DFT results

WMoAl6 in P-1 by GGA-PBE → density of states within about 0.4 eV of the Fermi energy 0.501 states/eV per atom, spin polarization near EF 8.21 %, largest local magnetic moment (spin contribution) 0.422 μ_B
δ′-dititanium nitride in I41/amd, no. 141, substitutional C impurity at the N site, x_C = 10% by r2SCAN meta-GGA → density of states within about 0.4 eV of the Fermi energy 0.446 states/eV per atom
B5N3As2 in R3m, no. 160 by GFN1-xTB (tight binding) → density of states within about 0.4 eV of the Fermi energy 0.028 states/eV per atom, arithmetic mean of the Voigt and Reuss shear moduli 163.9 GPa, aggregate Young's modulus Y (VRH) 397.1 GPa, c11 423.1 GPa, c12 123.5 GPa, c13 95.29 GPa
Fe4SbAs in P4mm, neutral Fe vacancy (next to 4 As, 4 Fe and 1 Sb), 24-atom cell by GGA-PBEsol → density of states within about 0.4 eV of the Fermi energy 1.019 states/eV per atom, spin polarization near EF -32.46 %, largest local magnetic moment (spin contribution) 2.432 μ_B
W2NbCrN4 in P3m1, S substituting for N (site 6 of 8), 4.17% S by rev-vdW-DF2 → density of states within about 0.4 eV of the Fermi energy 0.461 states/eV per atom
WC-type NbN in P-6m2, P substituting for N, under -0.5% of biaxial strain in the (0001) plane, 1 in 27 by r2SCAN meta-GGA → density of states within about 0.4 eV of the Fermi energy 0.102 states/eV per atom
CrFeB8 in P2/m, no. 10 by r2SCAN meta-GGA → density of states within about 0.4 eV of the Fermi energy 0.173 states/eV per atom
TaMoS2Se2 in P3m1, Nb substituting for Mo, 1 in 4 by PBE+D3(BJ) → density of states within about 0.4 eV of the Fermi energy 0.475 states/eV per atom
rock-salt TiN in Fm-3m by rSCAN → density of states within about 0.4 eV of the Fermi energy 0.411 states/eV per atom
L12 AgPd3 by GGA-PBEsol → density of states within about 0.4 eV of the Fermi energy 0.959 states/eV per atom, arithmetic mean of the Voigt and Reuss shear moduli 56.11 GPa, aggregate Young's modulus Y (VRH) 152.5 GPa, ν_VRH 0.359, longitudinal sound velocity vl (polycrystalline) 4.643 km s⁻¹, transverse sound velocity vt of the polycrystalline aggregate 2.178 km s⁻¹
Sr2FeNiO6 in P4/mmm, no. 123 by PBE+U (remark: doubtful) → density of states within about 0.4 eV of the Fermi energy 0.417 states/eV per atom, spin polarization near EF 46.41 %
Pt3PdSi4 in Pm, no. 6, substitutional Co impurity at the Pd site, sublattice concentration 1/4 by GGA-PBE → density of states within about 0.4 eV of the Fermi energy 0.271 states/eV per atom